Q: What does TASK give for interstitial H near the interface of amorphous La2O3 on amorphous SiO2 (3.5 Å into the amorphous SiO2 from interface 2, bonded to 1 O at charge +1, bonded to 1 Si at charge -1) (remark: one site in one model; a metastable level in HSE06; not converged with the cell's size; its depth differs with its charge; the same calculation in HSE06 missed its lab check)?
A: The E_t − E_v (+1/0), a-La2O3 is 4.67 eV and the E_t − E_v (0/-1), a-La2O3 is 0.63 eV.

Task: estimate the HISS result for near-interfacial V_O in an amorphous La2O3/HfO2 bilayer, both layers amorphous (4.3 Å deep in the a-HfO2 layer measured from interface 1, bonded to 3 Hf) (remark: one site in one model; a nearby site is lower; a lower state of another sort isn't counted; includes a wider rearrangement of the stack; a lower structure may be missing; the same calculation in HSE06 missed its lab check).
Answer: E_t − E_v (+2/+1), a-La2O3 2.99 eV